First-principles data

| compound | symmetry | theory | bulk modulus B [GPa] |
|---|---|---|---|
| tetragonal Ga2GeSe | I-42d | GGA-PBEsol | 59 |
| tetragonal In2PSb | I-42d | PET-OMat-S (machine-learned potential) | 46 |
| triclinic Al2Sc4As5Se | P1 | GGA-PBEsol | 81 |
| orthorhombic Sn8PtCo | C222 | MACE-MPA-0 (machine-learned potential) | 63 |
| CaGe2P2 | R-3m | rVV10 | 48 |
| tetragonal Ag3La5 | P4/mmm | MACE-MPA-0 (machine-learned potential) | 35 |
| cubic AgNi4S8 | F-43m | PET-OMat-S (machine-learned potential) | 70 |
| InAlBP3 | Imm2 | r²SCAN | 96 |